Calculated properties

Pb2Re2O9 in C2/c, (011) surface / r2SCAN / surface energy σ 0.06 J m-2
Li3Mn3Sn2 in P4mm / r2SCAN+DMFT at 600 K with a fixed double counting, paramagnetic, with an assumed rate for phonons / dc resistivity ρ at T = 600 K (DMFT) 368 μΩ-cm / S(600 K) from paramagnetic DMFT -8 μV K⁻¹
Rh2Ir in Immm / G₀W₀@r2SCAN / G0W0 electron lifetime at 2 eV 3.6 fs / electron inelastic mean free path λ at 2 eV in the G0W0 approximation 4.8 nm / electron inelastic mean free path λ at 5 eV in the G0W0 approximation 2.4 nm / G0W0 quasiparticle lifetime of holes 2 eV below the Fermi level 3.2 fs / hole IMFP at 2 eV (G0W0) 1.9 nm
GePoO₄ in I4₁/a, tetragonal, temperature: 300 / derived from AMSET without the carriers' screening of phonons (r2SCAN's bands fitted to HSE06's, with spin-orbit coupling), and from the phonons' Boltzmann equation (r2SCAN) / peak n-type ZT at 900 K with the lattice thermal conductivity scaled from 300 K 0.32
InSb₂Se₂S₂Cl in C2/m, monoclinic / r2SCAN+rVV10 / shear modulus 20 GPa / tensile modulus 50 GPa
Nb₂SrCN₂ in P6₃/mmc, hexagonal / r2SCAN / shear modulus 149 GPa / tensile modulus 366 GPa
vanadium fluoride (VF₂) in P4₂/mnm, tetragonal / r2SCAN / maximum local moment m_max 2.26 Bohr magnetons / magnetic polarization J 0.00 T / energy of the lowest non-ferromagnetic order relative to the ferromagnetic state -8 meV per magnetic atom
cesium vanadium nitride (CsVN₂) in Immm, orthorhombic, (0 1 0) surface / r2SCAN / surface energy σ 0.23 J m-2
Ti₄Cu₃Li₂Na₃O₁₂ in C2/m, monoclinic / r2SCANh / magnetic moment per atom 0.00 Bohr magnetons per atom
AuMg₂Ag₃Ge₂Te₈ in P4̄, tetragonal / r2SCAN+rVV10 / V/N 31.2 Å3/atom
La₂HAsO₂ in Cmcm, orthorhombic / r2SCAN+D4 / V/N 17.9 Å3/atom
Ta₂Dy₂Pb₃SrO₁₂ in P2₁, monoclinic / HSE06 (remark: 4f levels left out) / computed Eg (direct) 4.41 eV